First-principles data

Compound	Space group	System	Functional	Remark	Result
Zn2HgO3	C2/m	-	TM	-	average DOS within approximately ±0.4 eV of the Fermi level 0.167 states/eV per atom
Pd2AlSn	P21/c	-	BLYP	-	average DOS within approximately ±0.4 eV of the Fermi level 0.294 states/eV per atom
HfTaTeSSe2	C2/m	-0.8% biaxial strain in the (010) plane	r²SCAN+D3(BJ)	-	average DOS within approximately ±0.4 eV of the Fermi level 0.368 states/eV per atom; energy relative to the unstrained structure 0.917 meV per atom; direction-averaged in-plane stress σ_ip (positive for tension) -0.674 GPa
HfTe5	Cmcm	in the unit cell of CrTe5	BEEF-vdW	-	average DOS within approximately ±0.4 eV of the Fermi level 0.194 states/eV per atom
V2MoS8	Cmm2	at 0.5 GPa	rev-vdW-DF2	-	average DOS within approximately ±0.4 eV of the Fermi level 0.374 states/eV per atom
Mg2Nb3O8	C2/m	-	HSE06 hybrid DFT	doubtful: a missing or small moment may come from starting with too little spin, or none	average DOS within approximately ±0.4 eV of the Fermi level 0.119 states/eV per atom
LuCoAl4	Cmcm	-	WC	-	average DOS within approximately ±0.4 eV of the Fermi level 0.380 states/eV per atom
LaMn2Si2C	P4/mmm	AFM stacking of FM (100) layers	DFT (PBEsol)	-	average DOS within approximately ±0.4 eV of the Fermi level 0.727 states/eV per atom; maximum local spin moment 0.000 μ_B; energy difference ΔE with respect to the ferromagnetically initialised state 3.11 meV per Mn atom
ordered FeSn1.25Si0.75	C2	-	r2SCAN meta-GGA	doubtful: the average over energy may be far from the value at the Fermi level itself, and can even change the other way	average DOS within approximately ±0.4 eV of the Fermi level 0.275 states/eV per atom
TiMo2Si3C6	P3m1	-	HSE06 hybrid DFT	doubtful: the average over energy may be far from the value at the Fermi level itself, and can even change the other way	average DOS within approximately ±0.4 eV of the Fermi level 0.243 states/eV per atom
ZrSnPtSe3Te3	Cm	+1.6% biaxial strain parallel to (100)	rVV10	-	average DOS within approximately ±0.4 eV of the Fermi level 0.319 states/eV per atom; energy relative to the unstrained structure 3.983 meV per atom; direction-averaged in-plane stress σ_ip (positive for tension) 1.450 GPa
Co5Al6	Immm	-0.8% uniaxial strain parallel to [100]	DFT-LDA	-	average DOS within approximately ±0.4 eV of the Fermi level 0.477 states/eV per atom
Ti2Pt3S3Se7	P3m1	applied [11-20]–[1-100] shear of +5.4%	DFT-LDA	-	average DOS within approximately ±0.4 eV of the Fermi level 0.294 states/eV per atom
Ti3NbSe8	P-6m2	-	r²SCAN+D3(BJ)	-	average DOS within approximately ±0.4 eV of the Fermi level 0.576 states/eV per atom
Ta3W13	Amm2	-	OFR2	-	average DOS within approximately ±0.4 eV of the Fermi level 0.397 states/eV per atom
LaMnSiN	P4/nmm	AFM stacking of FM (001) layers	DFT (PBEsol)	-	average DOS within approximately ±0.4 eV of the Fermi level 0.450 states/eV per atom; maximum local spin moment 1.532 μ_B; energy difference ΔE with respect to the ferromagnetically initialised state -5.75 meV per Mn atom